First-principles data

According to HSE06-D3(BJ)//r2SCAN+rVV10, the etch step (*N)SiF3 + HF(g) → *NH + SiF4(g) (HF breaking the last Si-N back bond, with a neighbouring group of the surface as the proton's relay; once the site has reacted with 2 HF; the site also has a dative bond to *NH2) on NH2/NH-terminated a-Si3N4 (4.3 NH2 nm⁻², 4.3 NH nm⁻²) (attack on the 1.73 Å bond of Si, initially 1.61, 1.61 and 1.63 Å from its three F neighbours and 1.73 and 2.15 Å from its two N neighbours, 1.16 nm² slab cell) (remark: one patch of a glass that a learned potential made; one site of one small amorphous model; the surface is metastable, as it has a lower form) has a calculated thin-slab energy gap before the reaction step, taking surface states into account of 4.64 eV, an E_HOMO (slab, before reaction, vs. vacuum) of -5.59 eV and an energy of the lowest unoccupied state of the initial slab, referenced to vacuum of -0.95 eV.

According to r2SCAN on r2SCAN+rVV10 geometries, a C atom (bonded to 2 F and C) of intact adsorbed hexafluorobutadiene on bare C54-TiSi2(001) (coverage 0.64 per nm²) (remark: the thin slab distorts; the surface is metastable, as it has a lower form; at best metastable, as a reacted form is lower) has a Bader atomic charge q(C) in the electronic ground state of 1.01 e, a Bader charge on C in the core-hole state, including the charge of the hole of 0.24 e and a Bader electrons gained by the adsorbate upon core-hole creation (overestimates the charge transfer) of 1.02.

According to r2SCAN+rVV10//rev-vdW-DF2, the reaction Ru(C6H6)* → Ru* + C6H6* on Ru/Si-terminated CsCl-type RuSi(110) (remark: the same calculation in rev-vdW-DF2 missed its lab check; only an estimate, as no saddle converged) has an activation energy from the adsorbed reactant of 1.85 eV.

According to r2SCAN+rVV10//rev-vdW-DF2, the H-transfer step from adsorbed BHN(CH3)2 to the Mo(321) surface, BHN(CH3)2* → BN(CH3)2* + H* (remark: not checked against measurements) has a ΔE_rxn (species adsorbed separately) of -0.43 eV.

At the ωB97X-D3(BJ) level, the transition state of the gas-phase oxidative addition Rh(hfac)(CO)2 + SiH4 → RhH(SiH3)(hfac)(CO)2 (singlet path; hfac: hexafluoroacetylacetonate) shows an abs(ν_imag) of 111 1/cm and a Hirshfeld group charge Q of the atoms originating from the first reactant of 0.00 e.

According to r2SCAN+rVV10, Hf0.5Zr0.5O2 with the monoclinic P21/c structure, Gd acceptors on 6.25% of the cation sublattice, O-site vacancies (1.56%) providing charge compensation (0% biaxial strain relative to the polar phase's (001) plane, lowest-energy orientation for this phase, one Hf15Zr15Gd2O63 SQS cell) has a ρ of 7.974 g/cm³ and an effective frequency of the polar phonons of 345 1/cm.

At the LDA on r2SCAN geometries level, slip by 1/3[-1-123] on (11-22) in ZnS (P63mc) (between atomic planes 1.22 Å apart) (remark: not checked against measurements) shows a γ_usf with in-plane atomic positions held fixed and relaxation along the plane normal of 1459 mJ/m².

At the transition-state theory on HSE06-D3(BJ)//r2SCAN+rVV10 level, the reaction Cl* + H* → HCl(g) (recombinative desorption) at two neighbouring rebonded atoms at a step's foot (Si-Cl and Si-H) on Si(001)-(2×1):Cl surface with SB steps of the rebonded type, bare only at the reaction site (4.73 nm² surface cell) (remark: r2SCAN+rVV10 missed its lab check on barriers; the products lie above the transition state; the saddle may be that of another motion) shows a lg(k/s⁻¹) at 400 °C of -7.4, a lg(k/s⁻¹) at 600 °C of -2.4, a lg(k/s⁻¹) at 800 °C of 0.7 and a lg(k/s⁻¹) at 1000 °C of 2.9.

At the DFT (r2SCAN) level, polar orthorhombic (Pca21) ZrO2 with Y on 6.25% of the cation sites and Nb on 6.25% of the cation sites (Zr28Y2Nb2O64 SQS (one configuration), (001) film, in-plane strain -2% biaxial, single domain, long axis labelled 1, polarization axis labelled 3 with its sense taken from the fluorite parent) (remark: not checked against measurements) shows an effective d33 of a film clamped by its substrate, along the film normal of -2.03 pm/V.

According to r2SCAN + T-matrix, B on As's site in zinc-blende InAs (F-43m) (charge -2) (remark: not checked against measurements; the defect's scattering is probably a little low; a weak resonance can come from the cell's size; the host's gap nearly or wholly closes in this functional) has a resonance frequency for phonon scattering of 2.4 THz.

At the r2SCAN+rVV10 level, a freestanding (001)-oriented Hf0.5Zr0.5O2 thin film 6 cation layers thick, cut from the ferroelectric orthorhombic Pca2_1 phase (polar axis c, Hf and Zr in alternate planes, at -1.5% biaxial strain, bare, faces named by its polarization as cut) (remark: not checked against measurements; the film left that phase as it relaxed, and what it became depends on the search) shows a d_1,2 (cation layers numbered from the P+ surface) of 2.676 Å, a d_2,3 (cation layers numbered from the P+ surface) of 2.680 Å, a d_3,4 (cation layers numbered from the P+ surface) of 2.662 Å, a d_4,5 (cation layers numbered from the P+ surface) of 2.680 Å and a d_5,6 (cation layers numbered from the P+ surface) of 2.676 Å.

According to ωB97M-V/SMD//B3LYP-D4, the intermediate in the aqueous cleavage of the Si-Si bond of SiH3-SiH3 (a cluster model of silicon) by water (helped by H3PO4) (3 further explicit waters, etchant at 1 mol/L, direct path with no adduct; at this point: with the bond broken and a new group on the center) has a charge of the central Si in Knizia's intrinsic atomic orbital scheme of 1.01 e, an IAO charge on the leaving Si of -0.18 e and a bond order (Wiberg) of the new Si–O linkage of 0.72.

At the RPBE on rescaled rev-vdW-DF2 geometries level, arsenic replacing one silicon atom 4.5 Å beneath the tetragonal MoSi2(110) surface terminated by molybdenum and silicon (remark: the same calculation in rev-vdW-DF2 missed its lab check on pure metals) shows a formation energy of substitutional As at the Si site relative to AsH3(g) − 3/2 H2(g) and Si(s) of 0.51 eV.

At the transition-state theory on rev-vdW-DF2//r2SCAN+rVV10 level, the reaction O-HfCl3* + MeOH → O-HfCl2(OMe)* + HCl (co-reactant's ligand exchange; following O-H* + HfCl4 → O-HfCl3* + HCl; the grafted Hf is bonded to one O and one OH of the surface) on α-cristobalite SiO2(101) surface with a single-silanol density of 4.9 nm⁻² (1.63 nm² surface cell) (remark: r2SCAN+rVV10 missed its lab check on barriers; the products lie above the transition state) shows a log10 of the rate constant in s⁻¹ from the adsorbed state at 400 °C of 6.3.

According to optB88-vdW//r2SCAN+rVV10, tetrakis(dimethylamido)titanium adsorbed on a full inhibitor layer of aniline (bound by aniline → C6H6N* + ½ H2; 1.9 per nm²) on bare Ru(0001) (1.57 nm² cell) (remark: not checked against measurements) has a molecular adsorption energy, E(surface + molecule) − E(surface) − E(molecule) of -1.10 eV.

According to rev-vdW-DF2, O* on Al/Rh-terminated RhAl(110) (adsorbate density 10.6 O nm⁻² (8/cell), lowest-energy position of the weakest-bound atom, remaining adsorbates on the surface) (remark: the layer reconstructs the surface, and other reconstructions may be lower) has a ν_min(O) (lowest of 3 modes, fixed host) of 243 1/cm, a middle of three vibrational eigenfrequencies with only the O atom free to move of 277 1/cm and a highest of the three O normal-mode frequencies in a rigid host of 731 1/cm.